AgInTe2 [R3m] | r²SCAN+rVV10 | shear modulus: 10.6 GPa | Young's modulus: 29.2 GPa | Poisson ratio: 0.38 | density: 5.91 g/cm³ | hydrostatic bulk modulus: 41.9 GPa | universal anisotropy index: 1.3 [measured: AgInTe2 (chalcopyrite, I-42d): density = 6.08 g/cm³, bulk modulus = 29.6 GPa]
Ba₂Pd₃Sb₄Sn [P-4m2, tetragonal], 119Sn Mössbauer spectrum | r²SCAN+rVV10 | isomer shift against CaSnO3 or SnO2 (Sn): 2.50 mm/s | quadrupole splitting (Sn): 1.23 mm/s | field gradient Vzz (Sn): -14.9 ×10²¹ V/m² | field gradient's asymmetry (Sn): 0.00